DFT results

RuNi4Al5 (C2/m), (110) surface, 7.7 Å film; r2SCAN+rVV10; electronic density of states near the Fermi level (within about 0.2 eV) 0.468 states/eV per atom
As₂Te₅ (C2/m); MS-B86bl; electronic density of states near the Fermi level (within about 0.4 eV) 0.152 states/eV per atom
orthorhombic BeSiN₂ (Pna2₁), titanium substituting for silicon, site fraction 1/8; r2SCAN; energy of substitution 0.5 eV
Re2STe3 (P-1), sheet, 2 layers; HSE06+D3; theoretical min. direct gap 1.640 eV; orientationally averaged effective hole mass (harmonic average) 1.102 mₑ